When BaLa₂MgO₅ (space group I4/mcm) (compare: mixture) is calculated with DFT (LDA), the calculated LDA band gap is 3.35 eV.
We ran DFT (LDA) on Heusler Cu₂ZrAl (compare: elements) and found that its calculated LDA band gap is 0.00 eV.
When Hf₂Ni₃Ge₄ (space group Cmce) (compare: mixture) is calculated with DFT (LDA), the calculated LDA band gap is 0.00 eV.
When chromium oxybromide (space group Pmmn) (compare: mixture) is calculated with DFT (LDA), the calculated LDA band gap is 0.19 eV.
We ran DFT (LDA) on Dy6Ni16Si7 (space group Fm-3m) (compare: mixture) (remark: 4f levels left out) and found that its calculated LDA band gap is 0.00 eV.
When Lu₄Pd₃ (space group I4/mmm) (compare: mixture) is calculated with DFT (LDA), the calculated LDA band gap is 0.00 eV.
When strontium cyanamide (space group I4/mcm) (compare: structure) is calculated with DFT (LDA), the calculated LDA band gap is 2.89 eV.